First-principles data

CrSnNbO6 (space group P42nm)
functional: hybrid DFT (HSE06)
calculated band gap: 3.29 eV

Cs6 F7 O11 Sb1 Te5 (space group P-1)
functional: hybrid DFT (HSE06)
calculated band gap: 4.87 eV

K4Ba10CuNb15O50 (space group P2/m)
functional: hybrid DFT (HSE06)
calculated band gap: 1.78 eV

dimorphite (tetraarsenic trisulfide)
functional: hybrid DFT (HSE06)
calculated band gap: 2.74 eV

cesium magnesium arsenide CsMg4As3 (space group P4/mmm)
functional: hybrid DFT (HSE06)
calculated band gap: 1.81 eV

thallium metaborate (space group Pnma)
functional: hybrid DFT (HSE06)
calculated band gap: 3.79 eV

AgGaAl2C (space group R-3m)
functional: DFT (r2SCAN)
calculated band gap: 0.00 eV

Cd1 Ge2 Mg1 N4 (space group P21)
functional: HSE06+D3
calculated band gap: 3.21 eV